Calculated properties

HfZrO4 (Pc), Sr on Hf's site next to Sr on Hf's site, polar orthorhombic phase, Hf and Zr in alternate (001) planes, charge -1, spin 1/2, about C1 symmetry, nucleus: Zr with 7 O at 2.03 to 2.38 Å, 2.11 Å from the atom with the most spin / PBEsol on HSE06 geometries (remark: this charge is never the stable one) / net spin on the atom (in its Voronoi cell): -0.008 electrons